Computed values

amorphous InGaZnO4 of low density (5.24 g/cm³), Zn atom (neighbours O at 1.88 and 1.95 Å; H at 1.75 Å; nearest metal Ga at 2.83 Å; 1.74 Å from the defect) at an O vacancy holding one H (charge 0; as H on metal; the missing O was bonded to 2 In, 1 Ga and 1 Zn; nearest metals Zn at 1.7 Å, Ga at 1.9 Å, In at 2.3 Å, In at 2.6 Å and In at 3.9 Å) / r2SCAN meta-GGA (remark: a learned potential made the glass; this form is never the stable one in HSE06) / Ns↑ − Ns↓ in the atom's PAW sphere 0.024 electrons / p contribution to the atom's net spin in its projector augmented-wave (PAW) sphere 0.038 electrons / atomic d spin population ρd within the PAW radius 0.012 electrons